Calculated properties

PBE predicts that LiAlH4 (I41/a) (+2% uniaxial strain along [001], other dimensions held) has a hole mass (harmonic mean over directions) of 4.832 m_e.
EAM (force field) gives AgAl3 (Pm-3m) a volume of 16.7 Å³/atom.
SevenNet-l3i5 (machine-learned potential) gives Ba2TiSnO6 (#225) (constrained to the Ba2ZrSnO6 lattice) a lowest optical phonon at the zone centre (negative if imaginary) of 97.76 cm⁻¹.
PET-OMAD-S (machine-learned potential) predicts that Ga5BN4As2 (P3m1) has a volume of 13.3 Å³/atom.